| compound | symmetry | system | functional | calculated bandgap [eV] |
|---|---|---|---|---|
| Sb2PClI2 | Pmc21 | with the lattice vectors of Sb2AsClI2 | PBE+D3(BJ) | 0.53 |
| WS2 | - | two-dimensional (2D) nanosheet, under an in-plane biaxial strain of -1% | DFT-r2SCAN | 2.07 |
| Ti2IrPdSi4 | Pm | - | LAK | 0.00 |
| MgHfN2 | I-42d | - | DFT-PBEsol | 2.43 |